Calculated properties

Within B2GP-PLYP-D3(BJ)//ωB97X-D3(BJ), the gas-phase ion-pair formation e⁻ + MoCl3(NEt2) → MoCl3⁻ + NEt2⁺ (rearranged) + e⁻ (remark: not checked against measurements) is found to have a thermodynamic threshold energy at 0 K of 5.84 eV. Within ωB97X-D3(BJ), gaseous Pt(CO)2(OH2)⁺ (doublet, cation of: aquadicarbonylplatinum) (remark: a structure keeps a stray imaginary mode) is found to have a net Hirshfeld charge on the Pt atom of 0.40 e, a least positive net Hirshfeld charge on one coordinated CO of 0.15 e, a maximum Hirshfeld ligand charge q_max(CO) of 0.16 e, a Hirshfeld charge on the aqua ligand of 0.29 e, an unpaired spin population on platinum from Hirshfeld analysis of 0.73 and a lowest CO ligand spin population (Hirshfeld) of 0.11. A surface O atom (bonded to 3 Al; accepting an H bond from O; 2.9 Å below the adsorbate-free surface's top heavy atom) beside intact adsorbed SiF2 on amorphous Al2O3 bearing 7.2 OH groups per square nanometer (surface coverage 0.90 nm⁻²) was studied in r²SCAN ΔSCF on r²SCAN+rVV10 geometries (remark: its lab check passed, but had no case like this; one small patch, and a learned potential made the glass; the surface is metastable, as it has a lower form; a bond of the surface opens), where its O 1s BE (vs. E_vac of the adsorbate-free surface, one-point calibration to experiment) equals 535.99 eV, its O 1s binding energy shift relative to the substrate peak equals -0.04 eV, its O 1s core-level shift excluding final-state screening, relative to the same line of the substrate equals -0.16 eV and its final-state (screening) contribution to the O 1s binding energy shift from the substrate line equals 0.12 eV. diffusion of the Si self-interstitial along the coherent interface of C54 TiSi2(001) with O-terminated α-quartz SiO2(0001) (interface built from 1 and 1 surface cells respectively, rotated 0.1° relative to each other, SiO2 strain components -2.9% and -3.4%, shortest cell edge a and longest c) was studied in r²SCAN (remark: this method missed its lab check; an idealized interface; metastable, as the host can rebuild around the defect), where its migration barrier E_m, [110] direction equals 1.26 eV, its in-plane migration barrier perpendicular to [110] equals 1.26 eV, its excess migration barrier over bulk for the easiest direction equals 1.20 eV and its migration barrier in the easiest direction minus the bulk's, plus the segregation energy equals -0.37 eV. the CHF2 adsorbate on Ir(211) was studied in rev-vdW-DF2 (remark: this method missed its lab check), where its formation energy (gas-phase references: HF, CH4, H2) equals 1.32 eV. cyclo[C(C)CHCHCHCH] on the Ni termination of δ-Ni2Si(100) (cell axes b < a < c) was studied in rev-vdW-DF2, where its adsorbate net charge from Bader charge analysis equals -0.90 e, its ΔΦ (after minus before adsorption) at one adsorbate per 1.05 nm² equals -0.44 eV and its highest harmonic vibrational frequency of the adsorbate equals 3135 cm-1. A Cl atom (bonded to B, and to W of the surface; one of 3 alike) of intact adsorbed BCl3 on adsorbate-free W(110) (surface coverage 0.88 nm⁻²) was studied in r²SCAN on r²SCAN+rVV10 geometries (remark: at best metastable, as a reacted form is lower), where its Cl Bader charge (ground state) equals -0.67 e, its Bader charge of Cl with the core hole (hole charge included) equals -0.09 e, its Bader electrons gained by the adsorbate upon core-hole creation (overestimates the charge transfer) equals 0.56 and its initial-state ΔBE(Cl 2p3/2) range across like atoms (max − min) equals 0.09 eV. Within PBEsol on r²SCAN geometries, an extra lanthanum atom in amorphous hydrogenated silicon carbide (a-SiC:H) with H content of 42% (averaged over the lowest-energy site in each cell) (remark: not checked against measurements; the glass is a bond-switching model) is found to have an E(3+/+) - E_VBM of 0.17 eV. the gas-phase reaction cymene → cyclo[C(CH3)CHCHC(CHCH3)CHCH] + CH3 (cymene: p-cymene) was studied in rev-vdW-DF2//PBE0-D3(BJ), where its Δ_rH(298 K) equals 303.7 kJ/mol. Within HSE06 on r²SCAN+rVV10 geometries, orthorhombic perovskite SrZrO3 (Pnma) is found to have a calculated E_gap of 5.3 eV. Within r²SCAN+rVV10, the reaction WF6 → WF5* + F* at a full inhibitor layer of acetic acid (bound by AcOH + OH* → C2H3O2* + H2O; 3.4 per nm²), less one molecule per cell, on amorphous SiO2 surface bearing 4.1 OH groups per nm² (1.45 nm² supercell) (remark: not checked against measurements; one patch of a glass that a learned potential made; the slab has a lower form) is found to have an E_TS relative to the separated reactants of 0.86 eV, a barrier height measured from the adsorbed state of 1.27 eV, a transition-state destabilization by the inhibitor (positive if raised), inhibited minus uninhibited surface at their respective best sites of 0.58 eV and a reaction energy from the separated reactants to the adsorbed products of -0.14 eV. An In atom (neighbours O at 2.10, 2.19, 2.24, 2.26 and 2.60 Å; nearest metal Ga at 2.99 Å; 2.18 Å from the defect) at an O vacancy holding one H (charge 0; as H on metal; the missing O was bonded to 1 In and 3 Ga; nearest metals Ga at 1.7 Å, In at 2.2 Å, Ga at 2.3 Å, Ga at 2.4 Å and Ga at 3.0 Å) in amorphous In-Ga-Zn-O (In:Ga:Zn = 1:3:2) was studied in HSE06 on r²SCAN geometries (remark: a learned potential made the glass; this form is never the stable one in HSE06), where its site-projected s spin magnetisation (PAW sphere) equals 0.062 electrons, its on-site p spin magnetisation within the PAW radius equals 0.053 electrons and its on-site d spin population (PAW sphere) equals 0.012 electrons.